Simulation summary

formula & system & method & remark & result \\
\hline
N at the coincidence interface of Ir(111) with bcc Ta(110) & 0.77 nm² of interface per solute atom, supercell with 6:5 surface cells, rotation angle 19.5°, in-plane strains in Ta of 0.8% and -1.3% & r²SCAN & not checked against measurements; an idealized interface, with no sites tried inside the Ta; the conductor would break within itself first & free-surface segregation energy from an interstitial site in bulk Ir (negative if bound) (solute on the Ta fracture surface) -6.09 eV \\
C solute atom at the [1-10]-axis Σ11 symmetric tilt CSL boundary on the (113) plane of fcc Ir & solute coverage of one atom per 0.86 nm² & r²SCAN & not checked against measurements & free-surface segregation energy from an interstitial site in bulk Ir (negative if bound) (solute at its most stable site on either fracture surface) -2.33 eV \\